crystal	space group	system	method	remark	result
ordered Hf₀.₂₅Zr₀.₇₅Se₁.₅Te₀.₅	#156	-	rVV10	-	electronic density of states near the Fermi level (within about 0.4 eV) 0.262 states/eV per atom
Pd7Ni	Fm-3m	Co substituting for Ni, 1 in 4	r2SCAN	-	electronic density of states near the Fermi level (within about 0.4 eV) 1.193 states/eV per atom; spin polarisation of the electronic states near the Fermi level -45.34 %; largest atomic spin magnetic moment 2.311 μB
La₉InAl₂	#123	-	SCAN+rVV10	-	electronic density of states near the Fermi level (within about 0.4 eV) 1.135 states/eV per atom
Ta₂Ni₃Al	#194	-	LDA	-	electronic density of states near the Fermi level (within about 0.4 eV) 1.173 states/eV per atom
Si2CGe	Cm	neutral Si vacancy (site 6 of 8), 48-atom cell	GFN1-xTB (tight binding)	-	electronic density of states near the Fermi level (within about 0.4 eV) 0.211 states/eV per atom
Mo₅Cr₃N₈	#25	Cᵢ⁰, 32 atoms per supercell	HSE06	-	electronic density of states near the Fermi level (within about 0.4 eV) 0.330 states/eV per atom
1T-chromium ditelluride	#164	-	r2SCAN	-	electronic density of states near the Fermi level (within about 0.4 eV) 0.443 states/eV per atom; spin polarisation of the electronic states near the Fermi level 32.21 %; largest atomic spin magnetic moment 3.068 μB
UReB₃	#194	Sr(U), 1 in every 6 substituted	HISS	-	electronic density of states near the Fermi level (within about 0.4 eV) 0.194 states/eV per atom
Sr3Au4Al2	C2/m	-	HSE06	-	electronic density of states near the Fermi level (within about 0.4 eV) 0.455 states/eV per atom
SrAu11Cu	P-1	neutral Au vacancy (next to 12 Au, 1 Cu and 1 Sr), 26-atom cell	HSE06	doubtful	electronic density of states near the Fermi level (within about 0.4 eV) 0.203 states/eV per atom
Co7P4	P-6m2	-	PBEsol	-	electronic density of states near the Fermi level (within about 0.4 eV) 1.008 states/eV per atom; spin polarisation of the electronic states near the Fermi level -25.09 %; largest atomic spin magnetic moment 0.843 μB
CaAuF₄	#140	v(Au)⁰, 24 atoms per supercell	PBEsol	doubtful: the average over energy may be far from the value at the Fermi level itself, and can even change the other way	electronic density of states near the Fermi level (within about 0.4 eV) 0.313 states/eV per atom
La₂PtPd₅	#55	La(Pd)⁰ (site 1 of 3), 32 atoms per supercell	rev-vdW-DF2	-	electronic density of states near the Fermi level (within about 0.4 eV) 0.273 states/eV per atom
L12 VCo₃	-	Nb(Co), 16.7% Nb doping	HSE06	-	electronic density of states near the Fermi level (within about 0.4 eV) 0.549 states/eV per atom
Sr₂Zn₃Al₄Si	#115	Znᵢ⁰, 30 atoms per supercell	HSE06	-	electronic density of states near the Fermi level (within about 0.4 eV) 0.255 states/eV per atom
Co₂B (dicobalt boride)	#140	Si(Co), 6.25% Si doping	r2SCAN	-	electronic density of states near the Fermi level (within about 0.4 eV) 0.643 states/eV per atom; spin polarisation of the electronic states near the Fermi level -56.48 %; net spin magnetisation per cell 16.91 μB; largest atomic spin magnetic moment 1.519 μB
PtAgBi₂O₆	#146	P(O) (4-fold site), 1 in every 18 substituted	HSE06	doubtful: the average over energy may be far from the value at the Fermi level itself, and can even change the other way	electronic density of states near the Fermi level (within about 0.4 eV) 0.200 states/eV per atom
Ca2AuGe2	C2/m	-	WC	-	electronic density of states near the Fermi level (within about 0.4 eV) 0.300 states/eV per atom
V11W2	R-3m	neutral W vacancy, 52-atom cell	HSE06	-	electronic density of states near the Fermi level (within about 0.4 eV) 0.675 states/eV per atom
MnCo₂Ge	#225	Zn(Ge), 1 in every 8 substituted	r2SCAN	-	electronic density of states near the Fermi level (within about 0.4 eV) 0.462 states/eV per atom; spin polarisation of the electronic states near the Fermi level 41.79 %; net spin magnetisation per cell 38.61 μB; largest atomic spin magnetic moment 3.206 μB
Ir2Zn2Ga	P4/mbm	neutral Ir-on-Ga antisite, 30-atom cell	OFR2	-	electronic density of states near the Fermi level (within about 0.4 eV) 0.338 states/eV per atom
Ba3Zn2Sn2	C2/m	-	r2SCAN+SOC	-	electronic density of states near the Fermi level (within about 0.4 eV) 0.560 states/eV per atom
Mg₂Pt₃Ga₂	#166	Cᵢ⁰, 28 atoms per supercell	r2SCAN+rVV10+SOC	-	electronic density of states near the Fermi level (within about 0.4 eV) 0.281 states/eV per atom
ScPtPdNi	#47	-	PBEsol	-	electronic density of states near the Fermi level (within about 0.4 eV) 0.853 states/eV per atom; spin polarisation of the electronic states near the Fermi level -17.65 %; largest atomic spin magnetic moment 0.272 μB